KBr2Cl (C2/m) | hybrid DFT (HSE06) | calculated minimum direct energy gap 2.93 eV
ordered LiBr0.5Cl0.5O2 (Cm) | hybrid DFT (HSE06) | calculated minimum direct energy gap 4.22 eV
BaBr2Cl4 (C2/m) | hybrid DFT (HSE06) | calculated minimum direct energy gap 2.84 eV
Li2MgSiS4 (I-42m) | hybrid DFT (HSE06) | calculated minimum direct energy gap 4.53 eV